Calculated properties

We ran RPBE//r2SCAN+rVV10 on the reaction Sb (adatom) + As (top layer) → Sb (top layer) + As (adatom) (incorporation of an adatom) on clean InAs(110) (1.57 nm² cell) (remark: not checked against measurements) and found that its energy of incorporation, negative when favorable is 0.32 eV.